First-principles data

crystal  space group  system  theory  remark  result
Hf2Zr2Ti3N7  R3m  -  r²SCAN  -  density of states within about 0.4 eV of the Fermi level 0.359 states/eV per atom
Mo3Co3Al2  R32  (10-10) surface, 4.0 Å film  PBEsol  -  work function 4.4 eV
SrPdIn  P-62m  -  r²SCAN  -  lattice constant a 7.631 Å; lattice constant c 4.436 Å; density 6.878 g/cm³; mean distance to the nearest neighbour 2.990 Å; shortest distance between two atoms 2.887 Å
RbMnO₂  P-1  S on the O site (S_O) (site 4 of 6), 1/12 substitution  r²SCAN  not the ground state  substitution energy 2.1 eV
CoC₄N₂H₈O₄  C2/m  -  r²SCAN  -  largest spin moment on one atom 2.657 μB
CdHgTe2  I-42d  Pb substituting for Cd, 1 in 8  HSE06  doubtful: the step to a band edge, which was taken from another method's bands, may not hold here  theoretical widest gap near the Fermi level 0.503 eV; theoretical gap between filled and empty levels 0.503 eV
KLiMnCl6  P312  (11-20) surface, 9.3 Å film  HSE06  doubtful: the cell's symmetry or starting geometry may have kept it from a lower structure  electron affinity 7.0 eV
TiCu₃Zn₄  P4/mmm  -  HISS  -  density of states within about 0.4 eV of the Fermi level 0.378 states/eV per atom
InAu₂Bi  Pm  -  r2SCAN+rVV10  -  density of states within about 0.4 eV of the Fermi level 0.354 states/eV per atom
Pt₂Te₂Se₃S₅  P1  -  optB88-vdW  doubtful: the gap is so narrow that the bands may be inverted  hole mass (harmonic mean over directions) 0.697 m_e
Nb3V3Mo6Si4  P1  -  r²SCAN  -  density 7.966 g/cm³; mean distance to the nearest neighbour 2.493 Å; lattice constant a 6.888 Å; lattice constant b 6.890 Å; lattice constant c 6.914 Å; mean distance from V to its 14 nearest neighbours 2.831 Å
Pt₄PdCu₄ (1 0 0) surface  I4/mmm  8.0 Å thick film  r²SCAN  -  theoretical band gap 0.0 eV
CaPt₃P (1 0 0) surface  I4mm  4.0 Å thick film  r2SCAN+SOC  -  density of states within about 0.2 eV of the Fermi level 0.462 states/eV per atom
rhombohedral silver fulminate (AgNCO)  -  -  B1WC  -  theoretical widest gap near the Fermi level 4.228 eV; theoretical gap between filled and empty levels 4.228 eV
La₄PdPSe₂  P2/m  -  r²SCAN  -  energy of formation -1.8 eV per atom
RuAsTe (0 0 1) surface  P2₁/c  14.7 Å thick film  HLE16  -  work function 5.6 eV
Ni2Si  P-62m  (10-10) surface, 16.6 Å film  MACE-MPA-0 (machine-learned potential)  -  surface energy 2.3 J/m²
In₃GaPSb₃ (0 1 0) surface  Cm  11.1 Å thick film  GAM  doubtful: it includes the strain energy of another functional's geometry  surface energy 0.3 J/m²
Zr2FeIn  P4/mmm  -  rMS-RPBEl  -  density of states within about 0.2 eV of the Fermi level 0.616 states/eV per atom; spin polarisation near the Fermi level 23.53 %; largest spin moment on one atom 1.414 μB
Rh2PtAl4  C2/m  -  r2SCAN+rVV10  -  density of states within about 0.4 eV of the Fermi level 0.267 states/eV per atom
Ti₃Si₅C₈  Pm  neutral Si vacancy (V_Si) (site 5 of 5), 32-atom supercell, referenced to the pure elements  HSE06  doubtful: it includes the strain energy of another functional's geometry  defect formation energy 6.6 eV
Hf6PtIn2  P-62m  neutral Hf vacancy (13-fold site), 27-atom cell  PBEsol  -  density of states within about 0.4 eV of the Fermi level 0.864 states/eV per atom
SrH₂S₂  P-3m1  neutral H vacancy (V_H), 45 atoms/cell  PBEsol+SOC  -  net spin moment of the cell 0.997 μB; largest orbital moment on one atom, in size 0.001 μB
wolframite-type InVO₄  P2/c  Te on the In site (Te_In), 1/4 substitution  HSE06  doubtful  theoretical widest gap near the Fermi level 2.117 eV
Cs2InCrI5Cl  I4mm  -  MACE-MPA-0 (machine-learned potential)  not the ground state  volume 43 Å³ per atom
ZnAl2SeTe3  P1  -  r²SCAN  -  lattice constant a 5.936 Å; lattice constant b 5.945 Å; lattice constant c 7.143 Å
anticotunnite Mg₂Si  -  Ba on the Mg site (Ba_Mg) (12-fold site), 1/16 substitution  r²SCAN  -  substitution energy 0.8 eV
MnRhNiAl  F-43m  (110) surface, 4.1 Å film  PBEsol  -  surface energy 2.0 J/m²
Ag₂Cr₃TaS₈  P2/m  neutral S vacancy (V_S) (next to 2 Ag and 3 Cr), 28-atom supercell, referenced to the pure elements  BLYP  not the ground state; doubtful: it includes the strain energy of another functional's geometry  defect formation energy 1.3 eV
CrZn₈  I4/mmm  -  SevenNet-0 (machine-learned potential)  -  bulk modulus 69 GPa
SrCa3Hf4Sb8  R-3m  -  PET-OMat-S (machine-learned potential)  -  elastic constant C44 44.19 GPa; highest zone-centre vibration of the computed cell 182.2 cm⁻¹; energy of mixing from CaHfSb2 and SrHfSb2 in the R-3m structure 4.349 meV/atom; Poisson's ratio (Hill average) 0.294; longitudinal speed of sound in a polycrystal 3.656 km/s; transverse speed of sound in a polycrystal 1.975 km/s
BaAgSi  Immm  -  r2SCAN+SOC  doubtful: it includes the strain energy of another functional's geometry  energy of formation -0.4 eV per atom